First-principles data

Q: What does transition-state theory on rev-vdW-DF2//r2SCAN+rVV10 give for the reaction RuCpEt(CO)2 → Ru(C5H5)Et(CO)* + CO* (RuCpEt(CO)2 = dicarbonyl(cyclopentadienyl)(ethyl)ruthenium) on model Ru native oxide: disordered RuO2 overlayer on Ru(0001), 3.8 OH per nm² (1.57 nm² cell, gas at 10 Pa) (remark: this method missed its lab check on sticking probabilities; its electronic state is in doubt; one patch of a glass that a learned potential made; the product can fall back, so it assumes a further step that takes 1 s; with estimated vibrations)?
A: The log10 of the net rate per site in s⁻¹ at 150 °C, ignoring competing reactions is -12.9, the log10 of the net rate per site in s⁻¹ at 250 °C, ignoring competing reactions is -13.2, the log10 of the net rate per site in s⁻¹ at 350 °C, ignoring competing reactions is -13.5 and the log10 of the net rate per site in s⁻¹ at 450 °C, ignoring competing reactions is -13.6.

Task: estimate the transition-state theory on ωB97M-V//r2SCAN+rVV10 result for the reaction N-H* + Ru(tmm)(CO)3 → N-Ru(CO)3(tmm·H)* (Ru(tmm)(CO)3 = tricarbonyl(trimethylenemethane)ruthenium) at a full inhibitor layer of octylphosphonic acid (bound by OctPO3H2 + NH2* → PC8H18O3* + NH3; 4.3 per nm²), less one molecule per cell, on a-Si3N4 with 4.3 NH2/nm² and 4.3 NH/nm² (1.16 nm² cell, gas at 10 Pa) (remark: not checked against measurements; a lower path may exist; energies may be too low, as the slab itself rearranged; from a constrained structure, not a true saddle; its edge-sharing tetrahedra may be unusually reactive; one patch of a glass that a learned potential made; the reference layer relaxed to a lower form; the slab has a lower form; with estimated vibrations).
Answer: log10 k_fwd (k_fwd in s⁻¹, adsorbed reactant) at 250 °C -44.4

Q: What does optB88-vdW//r2SCAN+rVV10 give for the reaction [C4H12NSi]* + Ru(tmm)(CO)3 → [C4H12NSi]Ru(tmm)(CO)2* + CO (Ru(tmm)(CO)3 = tricarbonyl(trimethylenemethane)ruthenium) at a full inhibitor layer of bis(dimethylamino)dimethylsilane (bound by SiMe2(NMe2)2 + H* → SiC4H12N* + C2H7N; 2.0 per nm²), less one molecule per cell, on amorphous MoO3 slab with a surface OH density of 4.1 per nm², modeling the native oxide on molybdenum (1.46 nm² cell) (remark: not checked against measurements; from a constrained structure, not a true saddle; its electronic state is in doubt; one patch of a glass that a learned potential made)?
A: The transition-state energy relative to the separated reactants is 0.69 eV and the E_a from the adsorbed state is 1.84 eV.

Task: estimate the transition-state theory on HSE06-D3(BJ)//r2SCAN+rVV10 result for the reaction MoCl5 → MoCl4* + Cl* at a full inhibitor layer of aniline (bound by aniline + OH* → C6H6N* + H2O; 4.6 per nm²) on HfO2(-111) (monoclinic, hydroxylated, terminal OH 2.3/nm², bridging OH 2.3/nm²) (1.31 nm² cell, gas at 10 Pa) (remark: not checked against measurements; from a constrained structure, not a true saddle; the final products' energy is unknown; with estimated vibrations).
Answer: log10 of the net rate per site in s⁻¹ at 250 °C, ignoring competing reactions -50.1, log10 of the net rate per site in s⁻¹ at 400 °C, ignoring competing reactions -39.1 and log10 of the net rate per site in s⁻¹ at 550 °C, ignoring competing reactions -32.1